Ag2MoO4 in Fd-3m by r2SCAN meta-GGA → mean electron mass 0.96 m_e